DFT results

clean W(110), reaction AlEt3 → AlEt2* + Et* (AlEt3 = triethylaluminium) at a full inhibitor layer of (dimethylamino)trimethylsilane (bound by SiMe3(NMe2) → SiC5H14N* + ½ H2; 2.0 per nm²), less one molecule per cell,, slab cell with a surface area of 1.48 nm²
functional: r2SCAN+rVV10
Al–C distance of the forming or breaking bond in the activated complex: 2.66 Å
Al–W distance of the forming or breaking bond in the activated complex: 2.70 Å
C–W distance of the forming or breaking bond in the activated complex: 2.27 Å